Simulation summary

Formula & Space group & System & measured & Theory & Remark & Surface energy γ [J/m²] \\
\hline
Ho2MgTe4 & Fd-3m & (100) surface & - & r2SCAN+rVV10 & may be polar & 0.64 \\
intermetallic SrZn(101) & Pnma & - & - & DFT (r2SCAN) & - & 0.51 \\
HfZn$_8$Si$_7$Sb$_{16}$(001) & I$\bar{4}$ & - & - & DFT (r2SCAN) & may be polar & 0.68 \\
ZnSnSbP(021) & Cc & - & - & DFT (r2SCAN) & - & 0.56 \\
magnesium zinc sulfide MgZn$_2$S$_3$ & Fdd2 & (010)-oriented surface & - & DFT (r2SCAN) & - & 0.58 \\
Al$_3$O$_3$N(11$\bar{2}$0) & R$\bar{3}$m & - & - & DFT (r2SCAN) & - & 2.48 \\
Tl24CaZn7Cl40 & I-4m2 & (110) surface & - & DFT (r2SCAN) & - & 0.15 \\
Sc3Ni2 & P-1 & (001) surface, no spin & - & DFT (r2SCAN) & - & 1.37 \\
intermetallic Fe$_2$CoSn(100) & F$\bar{4}$3m & - & - & DFT (r2SCAN) & - & 1.12 \\
zirconium titanium telluride ZrTiTe$_3$ & P$\bar{3}$1c & (0001)-oriented surface & - & r2SCAN+rVV10 & - & 0.68 \\
strontium gold antimonide Sr$_2$AuSb & Fm$\bar{3}$m & (331)-oriented surface & - & r2SCAN+rVV10 & - & 0.70 \\
Mg(520) & P4$_1$32 & - & Mg (P63/mmc): mean surface energy 0.79 J/m² & r2SCAN+rVV10 & - & 0.83 \\